DFT results

Q: What does PBEsol ΔSCF on r2SCAN+rVV10 geometries give for an N atom (in C10H29N4Ta; bonded to C and Ta) of reacted Ta(NtBu)(NMe2)3 (turned into C10H29N4Ta (with H2 from the slab, on O)) on α-cristobalite SiO2(101) slab with single (Q3) silanols at a coverage of 4.9 nm⁻² (coverage 0.61 per nm²) (remark: not checked against measurements; other products may be lower)?
A: The core-level N 1s binding-energy shift (relative to N bonded to C and Ta in gaseous Ta(NtBu)(NMe2)3) is 1.08 eV.

Q: What does PBEsol ΔSCF on r2SCAN geometries give for the H_i–Ti_Si complex in beta-silicon nitride (P6_3/m, No. 176) (charge -1, atom: N with 2 Si at 1.65 to 1.69 Å and 1 Ti at 1.91 Å, 1.9 Å from the defect) (remark: such values missed their lab check)?
A: The N 1s XPS chemical shift vs. the equivalent site in the defect-free crystal is -1.72 eV and the N 1s core-level shift with respect to the site-averaged pristine bulk value is -1.63 eV.

Q: What does PBEsol ΔSCF on r2SCAN geometries give for the Mg_Ga–F_N complex in gallium(III) nitride (charge +1, atom: N with 3 Ga at 1.91 to 1.92 Å and 1 Mg at 1.99 Å, 2.0 Å from the defect) (remark: such values missed their lab check)?
A: The N 1s core-level shift relative to the perfect crystal is -0.29 eV.

Task: estimate the r2SCAN ΔSCF result for F on O's site next to N on O's site in Si2N2O (Cmc21) (charge 0, atom: N with 2 Si at 1.62 Å, part of the defect) (remark: such values missed their lab check).
Answer: N 1s core-level shift relative to the perfect crystal -2.68 eV, initial-state N 1s binding-energy shift with respect to the pristine crystal -2.39 eV and core-hole screening component of the nitrogen 1s XPS chemical shift vs. the defect-free crystal -0.29 eV